Calculated properties

Compound & System & Theory & Remark & Formation energy w.r.t. H$_{2}$ gas [eV] \\
\hline
atomic H adsorbed on Ru(0001) precovered with 1.9 dmpd per nm² & 1.59 nm² cell, dmpd: 2,4-dimethylpentadienyl & optB88-vdW//rev-vdW-DF2 & the same calculation in rev-vdW-DF2 missed its lab check on clean surfaces & -0.42 \\